Calculated properties

crystal, symmetry, theory, result
triclinic Br1 Cl1 Hf1 S2, "P1, No. 1", HSE06+D3, highest zone-center phonon frequency of the computed cell 572.3 cm^-1; enthalpy of mixing ΔH_mix from the P-1 end members HfS2Br2 and HfS2Cl2 4.224 meV per atom
tetragonal Al2 Au1 Ba1 Pt1, "I4mm, No. 107", rMS-RPBEl, enthalpy of formation -0.78 eV atom⁻¹
trigonal Ba3 Hf1 O9 Zr2, "P-3m1, No. 164", r2SCAN meta-GGA, CBM effective mass 0.51 m₀
YLuRu4Ge2Si2, Amm2, rev-vdW-DF2, DOS within ~0.4 eV of EF 0.513 states/eV per atom; enthalpy of mixing ΔH_mix from the I4mm end members YRu2GeSi and LuRu2GeSi 0.609 meV per atom